{"compound": "AlSb", "space_group": "No. 216", "system": "Sc_Al at the ISF on the (111) plane, charge state 0", "method": "r2SCAN (VASP)", "remark": "not checked against measurements", "E_seg at the site nearest the fault plane, negative for binding [eV]": -0.075, "change in the fault energy per 1% of sites (of the Al sites, estimated for a dilute random solution) [mJ/m²]": -1.1}
{"compound": "rupture of the Si–Br bond of the post-halogen-etch silicon model cluster Si(SiH₃)₃–Br by HF(aq)", "system": "2 added explicit waters, c(etchant) = 1 mol/L, along the associative path", "method": "PBE0-D3(BJ)/SMD//B3LYP-D4", "remark": "this method missed its lab check; the change with temperature is unreliable", "log10 of the Eyring rate constant per bond (s⁻¹) at 80 °C and 1 M etchant": 3.2}
{"compound": "Ti on Al's site in a stack of amorphous Al2O3 between TiN(001) electrodes with 5.2 more O per nm²", "system": "2.2 Å from the electrode's outer plane at interface 1, at a site bonded to 1 N + 5 O, 8.6×10¹³ per cm²", "method": "r²SCAN", "remark": "one site in one model", "electron transfer to the electrode from the defect (QTAIM/Bader), number of electrons": 0.29, "d(Ti–O), shortest bond of the Ti atom [angstrom]": 1.85, "QTAIM atomic charge of Ti [e]": 2.29}
{"compound": "amorphous indium gallium oxide with an atomic In:Ga ratio of 3:1", "system": "In atom (neighbours O at 2.11, 2.19, 2.20, 2.22 and 2.40 Å; nearest metal In at 3.06 Å; 2.1 Å from the defect) with the most spin in its sphere at an O vacancy (charge +1; the missing O was bonded to 3 In and 1 Ga; nearest metals In at 2.1 Å, In at 2.1 Å, Ga at 2.4 Å, In at 2.6 Å and In at 3.6 Å)", "method": "LAK on r2SCAN geometries", "remark": "a learned potential made the glass; it may ionize in a larger cell; this form is never the stable one in HSE06", "s-orbital spin population in the atom's PAW sphere [electrons]": 0.079, "atomic p spin population (PAW sphere) [electrons]": 0.056, "d-orbital spin population in the atom's PAW sphere [electrons]": 0.007}